DFT results

Compound; Space group; Case; Theory; Mean density of states in a window of roughly ±0.4 eV centred on E_F [states/eV per atom]
Nb4AgSnC2; P-6m2; neutral antisite silver on the tin sublattice, 32-atom cell; HSE06; 0.399